Simulation summary

## low-density non-crystalline InGaZnO$_{4}$ (mass density 4.75 g/cm³), O atom (bonded to 2 Ga and 1 Zn; 3.92 Å from the defect) at interstitial H (charge +1; as a hydroxyl; nearest metals Zn at 2.4 Å, Zn at 2.4 Å, Ga at 2.7 Å, In at 2.9 Å and Zn at 3.4 Å)
LAK on r2SCAN geometries results
remark: such values missed their lab check; a learned potential made the glass
electric quadrupole coupling constant C_Q of the O-17 nucleus: 5.20 MHz

## Si-N bond-breaking reaction in wet etching of silicon nitride by aqueous F⁻ (cluster model Si(OH)$_{3}$-NHSiH$_{3}$), 1 further explicit water, etchant at 1 mol/L, associative path
r2SCAN-D4/SMD//B3LYP-D4 results
remark: this method missed its lab check; the change with temperature is unreliable; with so few waters the separated reactants lie too high, so the etchant seems too reactive; ωB97M-V's Si-N barriers are far below those from measured etch rates
base-10 logarithm of the per-bond Eyring rate in s⁻¹ at 80 °C and an etchant concentration of 1 mol L⁻¹: 5.8

## reaction [Sb(OH)$_{3}$] + Cl⁻ + H⁺ ⇌ [SbCl(OH)$_{2}$] + H$_{2}$O in aqueous solution
ωB97M-V/C-PCM//B3LYP-D4 with no outer waters and a literature proton hydration energy results
remark: not checked against measurements, and ωB97M-V/SMD's mean absolute error on binding constants is 8.1 log units
log K$_{eq}$ at 25 °C: 1.9

## (43$\bar{7}$2) twin boundary in Mg-type Ru
DFT (PBEsol) results
remark: the same calculation in r2SCAN missed its lab check
grain boundary energy per unit area: 2.240 J m-2

## Cu substituting for Co at the coincidence interface of B20 CoSi(001) with Ti-terminated TiN(111), one solute atom per 1.15 nm², matched at 6:15 surface cells, rotated by 0°, TiN strained by 1.5% and -2.4%
r2SCAN meta-GGA results
remark: not checked against measurements; an idealized interface, with no sites tried inside the TiN; the host has moments that may be an artifact; the interface was relaxed in a higher electronic state; the conductor would break within itself first
segregation energy at the TiN fracture surface relative to substitutional solute in bulk CoSi (negative if favourable): 0.48 eV

## reaction Al(CH3CH(CH2)CH3)2(CH3)* → Al(CH3CH(CH2)CH3)(CH3)* + CH3CH(CH2)CH3* on Al-terminated γ-TiAl(110)
RPBE//rev-vdW-DF2 results
remark: the reactant is unbound in this method, so this means little
barrier height from the adsorbed reactant to the transition state: 0.03 eV

## gas-phase reaction GeH3(nPr) → GeH4 + propene
PBE0-D3(BJ) results
remark: not checked against measurements
reaction enthalpy ΔH$_{r}$ at T = 298 K: 110.0 kJ mol⁻¹
ΔrS(298 K, 1 bar): 141 J/(mol K)

## a-In–Ga–Zn–O with cation ratio In:Ga:Zn = 1:3:2, O atom (bonded to 2 In and 1 Ga; 3.38 Å from the defect) at interstitial H (charge -1; as a hydroxyl; nearest metals Ga at 2.4 Å, In at 2.7 Å, In at 2.8 Å, Ga at 3.1 Å and Zn at 3.4 Å)
r2SCAN meta-GGA results
remark: such values missed their lab check; a learned potential made the glass; metals trap two of the electrons, and in HSE06 such forms are almost never as stable as charge +1
electric quadrupole coupling constant C_Q of the O-17 nucleus: 4.33 MHz
η (EFG): 0.80

## decomposition of adsorbed Al(CH3)Cl2 to adsorbed AlCl2 and adsorbed CH3 on the Mo(321) surface
optB88-vdW//rev-vdW-DF2 results
remark: the same calculation in rev-vdW-DF2 missed its lab check
barrier height from the adsorbed reactant to the transition state: 0.40 eV
transition-state level on the energy profile, with the gas-phase reactant as zero: -2.63 eV

## tungsten disilicide (WSi$_{2}$) (I4/mmm), Na$_{\mathrm{W}}$ center, rich limits set by the pure elements or spontaneous vacancies, ignoring other compounds
RPBE on r2SCAN geometries results
remark: not checked against measurements; may not be converged with the cell's size
E$_{sol}$(Na), W-rich, μ_Na = E$_{bulk}$(Na): 4.12 eV
E$_{sol}$(Na), Si-rich, μ_Na = E$_{bulk}$(Na): 3.21 eV

## zinc telluride (ZnTe), O$_{\mathrm{i}}$ center
r2SCAN+rVV10 with HSE06 band edges results
remark: a lower state may be missing; spin-orbit coupling matters here, and is left out
(0/2-) level relative to the valence band maximum: 1.22 eV
(0/2-) level's depth below the conduction band minimum: 1.10 eV

## amorphous-phase In$_{2}$O$_{3}$, O atom (of a hydroxyl; neighbours In at 2.24 Å (which has 6 O), In at 2.27 Å (6 O); H at 0.985 Å; 0.99 Å from the defect) at interstitial H (charge -1; as a hydroxyl; nearest metals In at 2.6 Å, In at 2.7 Å, In at 3.0 Å, In at 3.1 Å and In at 3.2 Å)
LAK on r2SCAN geometries results
remark: such values missed their lab check; a learned potential made the glass; it may ionize in a larger cell; metals trap two of the electrons, and in HSE06 such forms are almost never as stable as charge +1; includes a lasting rearrangement of the glass
electric quadrupole coupling constant C_Q of the O-17 nucleus: -5.54 MHz
η (EFG): 0.47